DFT (PBE) gives GeHfSiO6 (P2) (remark: doubtful: the cell and its end members may not have kept one structure) a GeSi2O6–GeHf2O6 mixing energy (C222 endmembers as reference) of -3.910 meV atom⁻¹.